First-principles data

## rhombohedral ZrP2Se6 (space group R3, #146), at 300 K
r2SCAN+rVV10 results
3rd-order/2nd-order force ratio in percent for thermal displacements with classical statistics: 17
four-phonon scattering as a percentage of all scattering of heat-carrying phonons: 7
100 × κC/(κP + κC): 3

## MnGaTaO6 (space group P42nm), at 300 K
r2SCAN+U results
3rd-order/2nd-order force ratio in percent for thermal displacements with classical statistics: 13
four-phonon scattering as a percentage of all scattering of heat-carrying phonons: 4
100 × κC/(κP + κC): 4

## orthorhombic La4O4S3 (space group Amm2, #38), at 600 K
r2SCAN results
3rd-order/2nd-order force ratio in percent for thermal displacements with classical statistics: 23
four-phonon scattering as a percentage of all scattering of heat-carrying phonons: 9
100 × κC/(κP + κC): 10

## monoclinic Ba3ZnIrO6 (space group C2/c, #15), at 300 K
r2SCAN results
3rd-order/2nd-order force ratio in percent for thermal displacements with classical statistics: 17
four-phonon scattering as a percentage of all scattering of heat-carrying phonons: 15
100 × κC/(κP + κC): 16

## Y2Pt2O7 (space group Fd-3m), at 300 K
r2SCAN results
3rd-order/2nd-order force ratio in percent for thermal displacements with classical statistics: 12
four-phonon scattering as a percentage of all scattering of heat-carrying phonons: 3
100 × κC/(κP + κC): 2

## AgGaGeS4 (space group I-4), at 300 K
r2SCAN results
3rd-order/2nd-order force ratio in percent for thermal displacements with classical statistics: 18
four-phonon scattering as a percentage of all scattering of heat-carrying phonons: 16
100 × κC/(κP + κC): 3

## monoclinic Cu2HfTe3 (space group C2/m, #12), at 600 K
r2SCAN results
3rd-order/2nd-order force ratio in percent for thermal displacements with classical statistics: 29
four-phonon scattering as a percentage of all scattering of heat-carrying phonons: 14
100 × κC/(κP + κC): 11

## tetragonal Cs2NaMnF6 (space group I4/mmm, #139), at 300 K
r2SCAN+U results
3rd-order/2nd-order force ratio in percent for thermal displacements with classical statistics: 25
four-phonon scattering as a percentage of all scattering of heat-carrying phonons: 15
100 × κC/(κP + κC): 13

## scheelite-type lutetium orthovanadate (space group I4_1/a, #88), at 300 K
r2SCAN results
3rd-order/2nd-order force ratio in percent for thermal displacements with classical statistics: 14
four-phonon scattering as a percentage of all scattering of heat-carrying phonons: 3
100 × κC/(κP + κC): 6

## orthorhombic KTb2CuS4 (space group Cmcm, #63), at 600 K
r2SCAN results
3rd-order/2nd-order force ratio in percent for thermal displacements with classical statistics: 29
four-phonon scattering as a percentage of all scattering of heat-carrying phonons: 21
100 × κC/(κP + κC): 13

## tetragonal Ba2MnO4 (space group I4/mmm, #139), at 300 K
r2SCAN+U results
3rd-order/2nd-order force ratio in percent for thermal displacements with classical statistics: 15
four-phonon scattering as a percentage of all scattering of heat-carrying phonons: 6
100 × κC/(κP + κC): 6

## rhombohedral MgGe(BO3)2 (space group R-3, #148), at 300 K
r2SCAN results
3rd-order/2nd-order force ratio in percent for thermal displacements with classical statistics: 12
four-phonon scattering as a percentage of all scattering of heat-carrying phonons: 3
100 × κC/(κP + κC): 2

## Sr3TeO6 (space group P21/c), at 300 K
r2SCAN results
3rd-order/2nd-order force ratio in percent for thermal displacements with classical statistics: 14
four-phonon scattering as a percentage of all scattering of heat-carrying phonons: 18
100 × κC/(κP + κC): 19

## orthorhombic TiVO4 (space group Pmn2_1, #31), at 600 K
r2SCAN+U results
3rd-order/2nd-order force ratio in percent for thermal displacements with classical statistics: 21
four-phonon scattering as a percentage of all scattering of heat-carrying phonons: 13
100 × κC/(κP + κC): 15

## tetragonal FeSc(AsO4)2 (space group I-4m2, #119), at 600 K
r2SCAN+U results
3rd-order/2nd-order force ratio in percent for thermal displacements with classical statistics: 21
four-phonon scattering as a percentage of all scattering of heat-carrying phonons: 22
100 × κC/(κP + κC): 42

## cubic SnN2 (space group Pa-3, #205), at 300 K
r2SCAN results
3rd-order/2nd-order force ratio in percent for thermal displacements with classical statistics: 12
four-phonon scattering as a percentage of all scattering of heat-carrying phonons: 2
100 × κC/(κP + κC): 0.00

## orthorhombic CsCeCuS3 (space group Cmcm, #63), at 600 K
r2SCAN+rVV10 results
3rd-order/2nd-order force ratio in percent for thermal displacements with classical statistics: 29
four-phonon scattering as a percentage of all scattering of heat-carrying phonons: 20
100 × κC/(κP + κC): 13

## triclinic HZO (space group P-1, #2), at 600 K
r2SCAN results
3rd-order/2nd-order force ratio in percent for thermal displacements with classical statistics: 17
four-phonon scattering as a percentage of all scattering of heat-carrying phonons: 6
100 × κC/(κP + κC): 13

## cubic praseodymium(III) oxide (space group Ia-3, #206), at 600 K
r2SCAN results
3rd-order/2nd-order force ratio in percent for thermal displacements with classical statistics: 22
four-phonon scattering as a percentage of all scattering of heat-carrying phonons: 6
100 × κC/(κP + κC): 17

## hexagonal Rb2Si4O9 (space group P6_3/m, #176), at 300 K
r2SCAN results
3rd-order/2nd-order force ratio in percent for thermal displacements with classical statistics: 13
four-phonon scattering as a percentage of all scattering of heat-carrying phonons: 7
100 × κC/(κP + κC): 11

## Yb2FeS4 thiospinel, at 300 K
r2SCAN results
3rd-order/2nd-order force ratio in percent for thermal displacements with classical statistics: 22
four-phonon scattering as a percentage of all scattering of heat-carrying phonons: 8
100 × κC/(κP + κC): 2

## rhombohedral Eu2BN2Br (space group R-3m, #166), at 300 K
r2SCAN results
3rd-order/2nd-order force ratio in percent for thermal displacements with classical statistics: 19
four-phonon scattering as a percentage of all scattering of heat-carrying phonons: 25
100 × κC/(κP + κC): 2

## cubic MgNbOsAl (space group F-43m, #216), at 300 K
r2SCAN results
3rd-order/2nd-order force ratio in percent for thermal displacements with classical statistics: 10
four-phonon scattering as a percentage of all scattering of heat-carrying phonons: 3
100 × κC/(κP + κC): 2

## trigonal CsW3Cl9 (space group P-3, #147), at 300 K
r2SCAN+U+rVV10 results
3rd-order/2nd-order force ratio in percent for thermal displacements with classical statistics: 18
four-phonon scattering as a percentage of all scattering of heat-carrying phonons: 15
100 × κC/(κP + κC): 15

## Ba3Bi2 (space group P-3m1), at 600 K
r2SCAN+rVV10 results
3rd-order/2nd-order force ratio in percent for thermal displacements with classical statistics: 29
four-phonon scattering as a percentage of all scattering of heat-carrying phonons: 21
100 × κC/(κP + κC): 19

## triclinic AgSiF6 (space group P-1, #2), at 300 K
r2SCAN results
3rd-order/2nd-order force ratio in percent for thermal displacements with classical statistics: 16
four-phonon scattering as a percentage of all scattering of heat-carrying phonons: 22
100 × κC/(κP + κC): 7

## monoclinic Mg2CdO3 (space group Cc, #9), at 300 K
r2SCAN results
3rd-order/2nd-order force ratio in percent for thermal displacements with classical statistics: 20
four-phonon scattering as a percentage of all scattering of heat-carrying phonons: 7
100 × κC/(κP + κC): 1

## orthorhombic Mg6Ge2Si (space group Immm, #71), at 600 K
r2SCAN results
3rd-order/2nd-order force ratio in percent for thermal displacements with classical statistics: 27
four-phonon scattering as a percentage of all scattering of heat-carrying phonons: 11
100 × κC/(κP + κC): 11

## rhombohedral SrNi2TeO6 (space group R3, #146), at 600 K
r2SCAN+U results
3rd-order/2nd-order force ratio in percent for thermal displacements with classical statistics: 20
four-phonon scattering as a percentage of all scattering of heat-carrying phonons: 9
100 × κC/(κP + κC): 18

## benitoite-type BaSi4O9, at 600 K
r2SCAN results
3rd-order/2nd-order force ratio in percent for thermal displacements with classical statistics: 17
four-phonon scattering as a percentage of all scattering of heat-carrying phonons: 12
100 × κC/(κP + κC): 28

## rhombohedral Mg2InCr3S8 (space group R-3m, #166), at 300 K
r2SCAN results
3rd-order/2nd-order force ratio in percent for thermal displacements with classical statistics: 17
four-phonon scattering as a percentage of all scattering of heat-carrying phonons: 5
100 × κC/(κP + κC): 2

## monoclinic DyMoO4Cl (space group C2/m, #12), at 300 K
r2SCAN results
3rd-order/2nd-order force ratio in percent for thermal displacements with classical statistics: 14
four-phonon scattering as a percentage of all scattering of heat-carrying phonons: 21
100 × κC/(κP + κC): 17